Calculations on a (311)-oriented surface of caesium auride (CsAu) (Fm-3m, #225) with r²SCAN yield a surface energy of 0.20 J/m^2.

With r²SCAN+rVV10, we obtain for the (310) surface of KAuSe2 (P4/mbm) (remark: may be polar) a surface energy of 0.43 J/m^2.